First-principles data

adlayer of CuCp on Al/Cu-terminated θ-CuAl2(101), 1.41 nm² surface supercell | optB88-vdW//rev-vdW-DF2 (remark: not checked against measurements) | mean energy of formation per adsorbate from Cu(s), CH4(g) and H2(g) at 0.7 per nm² 5.10 eV | mean energy of formation per adsorbate from Cu(s), CH4(g) and H2(g) at 1.4 per nm² 5.14 eV | mean energy of formation per adsorbate from Cu(s), CH4(g) and H2(g) at 3.6 per nm² 5.43 eV | mean energy of formation per adsorbate from Cu(s), CH4(g) and H2(g) at 4.3 per nm² 5.56 eV
an adlayer of atomic Cl on Al-terminated NiAl(100), 1.0 nm² cell | rev-vdW-DF2 (remark: not checked against measurements) | mean energy of formation per adsorbate from Cl2(g) at 10.0 per nm² -2.54 eV | mean energy of formation per adsorbate from Cl2(g) at 12.1 per nm² -2.16 eV
an adlayer of CH on Al-terminated D023-ZrAl3(110), 1.47 nm² cell | optB88-vdW//rev-vdW-DF2 (remark: not checked against measurements; the surface itself rearranges) | integral formation energy per adsorbate at 10.2 nm⁻², CH4(g)/H2(g) references 1.46 eV
adlayer of acac on Al/Cu-terminated η2-CuAl(001) (axes b < c < a), 1.48 nm² cell, acac: acetylacetonate | rev-vdW-DF2 (remark: not checked against measurements) | integral formation energy per adsorbate at 0.7 nm⁻² coverage, vs. CH4(g), H2O(g) and H2(g) 2.95 eV | integral formation energy per adsorbate at 1.4 nm⁻² coverage, vs. CH4(g), H2O(g) and H2(g) 2.95 eV | integral formation energy per adsorbate at 2.0 nm⁻² coverage, vs. CH4(g), H2O(g) and H2(g) 2.97 eV | integral formation energy per adsorbate at 2.7 nm⁻² coverage, vs. CH4(g), H2O(g) and H2(g) 3.00 eV | integral formation energy per adsorbate at 3.4 nm⁻² coverage, vs. CH4(g), H2O(g) and H2(g) 3.20 eV | integral formation energy per adsorbate at 4.1 nm⁻² coverage, vs. CH4(g), H2O(g) and H2(g) 3.60 eV
B-covered Rh(100) surface (atomic B adlayer), 1.16 nm² surface supercell | rev-vdW-DF2 (remark: the surface itself rearranges; may be far too high, as forms that rebuild the surface were set aside; the thin slab's top layer has slid) | integral formation energy per adsorbate at 16.3 nm⁻², BH3(g)/H2(g) references -1.93 eV | integral formation energy per adsorbate at 19.8 nm⁻², BH3(g)/H2(g) references -1.87 eV | integral formation energy per adsorbate at 20.7 nm⁻², BH3(g)/H2(g) references -1.83 eV
CH3O overlayer on Ti5Si3(0001) with both Si and Ti exposed, 1.44 nm² surface supercell | optB88-vdW//rev-vdW-DF2 (remark: not checked against measurements) | integral formation energy per adsorbate at 6.9 nm⁻² coverage, vs. CH4(g), H2O(g) and H2(g) -0.63 eV | integral formation energy per adsorbate at 8.3 nm⁻² coverage, vs. CH4(g), H2O(g) and H2(g) -0.49 eV | integral formation energy per adsorbate at 9.0 nm⁻² coverage, vs. CH4(g), H2O(g) and H2(g) -0.33 eV